Computed values

Formula  Symmetry  Method  Result
ZrHf₃CN₂  No. 107  PBEsol  electronic density of states near the Fermi level (within about 0.2 eV) 0.487 states/eV per atom; VRH shear modulus G 120.6 GPa; modulus of elasticity (Hill average) 306.8 GPa; C11 416.0 GPa; C12 156.2 GPa; C13 123.0 GPa
In2Al4P5As  P3m1  r²SCAN  E_form -0.59 eV per atom